DFT results

pristine AlN (10-10) facet, surface N atom (bonded to 3 Al, and to Al of the adsorbate; level with the adsorbate-free surface's top heavy atom; one of 2 alike) beside intact adsorbed AlCl3, areal coverage of 1.08 per square nanometer | PBEsol ΔSCF on r2SCAN+rVV10 geometries (remark: its lab check passed, but had no case like this; at best metastable, as a reacted form is lower) | N 1s core-level binding energy (CLBE, from the surface's pre-adsorption vacuum level, aligned to one measured peak) 401.54 eV | ΔBE(N 1s) vs. the substrate peak 0.18 eV
a-SiO2 (4.1 OH/nm²), N atom (in C11H24N3Zr; bonded to 2 C and Zr; N-C 1.44 to 1.45 Å, N-Zr 2.04 Å) of reacted ZrCp(NMe2)3 (turned into C11H24N3Zr (with H from the slab, on O)), areal coverage of 0.69 per square nanometer | r2SCAN ΔSCF on r2SCAN+rVV10 geometries (remark: its lab check passed, but had no case like this; one small patch, and a learned potential made the glass; the surface is metastable, as it has a lower form; other products may be lower) | N 1s core-level binding energy (CLBE, from the surface's pre-adsorption vacuum level, aligned to one measured peak) 402.98 eV
amorphous HfO2 with 6.7 OH per nm², N atom (in C8H25N4Zr; bonded to 2 C and Zr; one of 2 alike) of reacted Zr(NMe2)4 (turned into C8H25N4Zr (with H from the slab, on Hf and O)), coverage 0.84 per nm² | r2SCAN ΔSCF on r2SCAN+rVV10 geometries (remark: its lab check passed, but had no case like this; one small patch, and a learned potential made the glass; other products may be lower) | N 1s core-level binding energy (CLBE, from the surface's pre-adsorption vacuum level, aligned to one measured peak) 402.41 eV
bare Ru(0001), N atom (in C6H18N3Si; bonded to 2 C and Si, and to Ru of the surface; one of 2 alike) of reacted SiH(NMe2)3 (split into C6H18N3Si (on Ru) and H (on Ru)), coverage 0.99 per nm² | RPBE ΔSCF on r2SCAN+rVV10 geometries (remark: its lab check passed, but had no case like this; other products may be lower) | nitrogen 1s electron binding energy below the Fermi level after calibration against a single experimental peak 399.07 eV
β-Si3N4(0001) surface with 6.0 NH2 and 6.0 NH groups per nm², surface N atom (bonded to H and Si, and to Si of the adsorbate; 0.1 Å below the adsorbate-free surface's top heavy atom) beside the adsorbed product of the step N-H* + N-SiHCl2* → (N)2SiHCl* + HCl (earlier: SiHCl3 binds at N-H and loses Cl as HCl), areal coverage of 0.67 per square nanometer | PBEsol ΔSCF on r2SCAN+rVV10 geometries (remark: its lab check passed, but had no case like this; the product may have lower forms) | N 1s core-level binding energy (CLBE, from the surface's pre-adsorption vacuum level, aligned to one measured peak) 401.36 eV | ΔBE(N 1s) vs. the substrate peak 0.80 eV
pristine InP (110) facet, N atom (in C6H18HfN3; bonded to 2 C and Hf, and to In of the surface) of the adsorbed product of the step Hf(NMe2)4 → Hf(NMe2)3* + NMe2*, areal coverage of 0.68 per square nanometer | HSE06 ΔSCF on r2SCAN+rVV10 geometries (remark: its lab check passed, but had no case like this; the product may have lower forms) | N 1s core-level binding energy (CLBE, from the surface's pre-adsorption vacuum level, aligned to one measured peak) 403.64 eV
bare amorphous InGaZnO4, N atom (in C10H30N5Ta; bonded to 2 C and Ta, and to Ga of the surface; one of 2 alike) of reacted Ta(NMe2)5 (split into C8H24N4Ta (on Ga and O) and C2H6N (on Ga)), coverage 0.86 per nm² | r2SCAN ΔSCF on r2SCAN+rVV10 geometries (remark: its lab check passed, but had no case like this; one small patch, and a learned potential made the glass; other products may be lower) | N 1s core-level binding energy (CLBE, from the surface's pre-adsorption vacuum level, aligned to one measured peak) 404.23 eV
Ir(111), with a quarter layer of O in fcc hollows (2×2), N atom (in C5H4N; bonded to 2 C, and to Ir of the surface) of reacted pyridine (split into C5H4N (on Ir and O) and H (on Ir)), coverage 0.98 per nm² | RPBE ΔSCF on r2SCAN+rVV10 geometries (remark: its lab check passed, but had no case like this; other products may be lower) | nitrogen 1s electron binding energy below the Fermi level after calibration against a single experimental peak 398.85 eV
a-HfO2/a-SiO2 between TiN(001) electrodes with 1.7 extra O atoms per nm², added N atom (bonded to 1 Ti at 1.89 Å and 2 Hf at 1.96 to 2.07 Å; 2.0 Å into the amorphous HfO2 from the electrode's outer plane) at N on O's site (2.0 Å into the amorphous HfO2 from the electrode's outer plane) in a stack | PBEsol ΔSCF on r2SCAN geometries (remark: atoms' shifts narrowly missed their lab check; one small model of the interface) | N 1s CEBE (zero at EF, scale calibrated to one measured line) 395.94 eV | N 1s core-level shift relative to the mean binding energy inside the defect-free electrode -1.45 eV | initial-state component of the N 1s binding-energy shift, referenced to the average peak position inside the electrode in the defect-free structure -1.80 eV | N 1s CLS, final-state part (ref. electrode interior mean, no defect) 0.35 eV
pristine p(2×2)-reconstructed Si(100) with buckled dimers, N atom (in C9H24HfN3; bonded to 2 C and Hf, and to Si of the surface) of the adsorbed product of the step Hf(NEtMe)4 → Hf(NEtMe)3* + NEtMe*, areal coverage of 0.85 per square nanometer | HSE06 ΔSCF on r2SCAN+rVV10 geometries (remark: its lab check passed, but had no case like this; the product may have lower forms) | N 1s core-level binding energy (CLBE, from the surface's pre-adsorption vacuum level, aligned to one measured peak) 404.48 eV
O(2×1)/Mo(110) with threefold-hollow adsorption at θ_O = 0.5, N atom (in C2H8NSi; bonded to 2 C and Si, and to Mo of the surface) of reacted SiH3(NMe2) (split into C2H8NSi (on Mo and O) and H (on Mo)), areal coverage of 0.89 per square nanometer | PBEsol ΔSCF on r2SCAN+rVV10 geometries (remark: its lab check passed, but had no case like this; other products may be lower) | nitrogen 1s electron binding energy below the Fermi level after calibration against a single experimental peak 399.35 eV
bare Cu(111), N atom (bonded to 2 H and C, and to Cu of the surface; one of 2 alike) of intact adsorbed ethylenediamine, coverage 1.14 per nm² | PBEsol ΔSCF on r2SCAN+rVV10 geometries (remark: its lab check passed, but had no case like this) | nitrogen 1s electron binding energy below the Fermi level after calibration against a single experimental peak 399.91 eV
gaseous tris(dimethylamido)(isopropyl)tin (Sn(iPr)(NMe2)3), N atom (bonded to 2 C and Sn; one of 3 alike), one molecule in free space | r2SCAN ΔSCF on r2SCAN+rVV10 geometries | N 1s binding energy (referenced to the vacuum level, calibrated to one measured line) 403.15 eV | XPS chemical shift of N 1s vs. N bonded to 3 H in NH3(g) -2.37 eV | ΔBE_initial(N 1s) vs. N bonded to 3 H in NH3(g) -0.07 eV | N 1s core-level shift minus its initial-state part, relative to N bonded to 3 H in gas-phase NH3 -2.30 eV
bare (0001) surface of α-Al2O3, N atom (in C8H24N4Ta; bonded to 2 C and Ta, and to Al of the surface; one of 2 alike) of reacted Ta(NMe2)5 (split into C8H24N4Ta (on Al and O) and C2H6N (on Al)), areal coverage of 0.73 per square nanometer | HSE06 ΔSCF on r2SCAN+rVV10 geometries (remark: its lab check passed, but had no case like this; other products may be lower) | N 1s core-level binding energy (CLBE, from the surface's pre-adsorption vacuum level, aligned to one measured peak) 404.42 eV
clean CoSi2(111) with the surface stacking sequence Si/Co/Si, N atom (in C4H12NSi; bonded to 2 C and Si, and to Si of the surface) of reacted SiH3(NEt2) (split into C4H12NSi (on Co and Si) and H (on Co and Si)), areal coverage of 0.91 per square nanometer | PBEsol ΔSCF on r2SCAN+rVV10 geometries (remark: its lab check passed, but had no case like this; other products may be lower) | nitrogen 1s electron binding energy below the Fermi level after calibration against a single experimental peak 399.25 eV